First-principles data

[DFT (r2SCAN)] tungsten dinitride (#187), +1.2% equibiaxial strain in (10-10): lattice constant c = 3.940 angstrom, mass density = 12.12 g cm⁻³, average nearest-neighbor distance ⟨dNN⟩ = 1.651 angstrom, d_min(W–first shell) = 2.089 angstrom, longest W bond length in the first coordination shell = 2.105 angstrom, out-of-plane strain ε⊥ for the (10-10) orientation = -0.740 % [observed: unstrained WN2 (phase not stated): density = 7.7 g/cm³ (298 K)]
[HSEsol+SOC] CGeSi2 (#156), +0.8% equibiaxial strain in (0001): near-Fermi-level density of states (DOS, window half-width ≈ 0.2 eV) = 0.137 states/eV per atom
[MACE-MPA-0 (machine-learned potential)] Ag2PtZn (#99): formation energy from the elements = -0.19 eV/atom
[hybrid DFT (HSE06)] Ba4FN3 (#221): calculated band gap = 0.00 eV
[MACE-MPA-0 (machine-learned potential)] NiSiY2 (#38), constrained to the Y2IrSi lattice (remark: without LO-TO splitting): ω_max(Γ) = 257 1/cm
[DFT (PBEsol)] ordered NiS0.5Te0.5 (#115): near-Fermi-level density of states (DOS, window half-width ≈ 0.2 eV) = 0.816 states/eV per atom, average electron speed at the Fermi level = 3.382 10⁵ m/s
[hybrid DFT (HSE06)] HgMg3Pb2S6 (#156) (remark: without LO-TO splitting): ω_max(Γ) = 360 1/cm
[DFT (LDA)] Ir2Si (#225): average volume per atom = 14.4 Å3/atom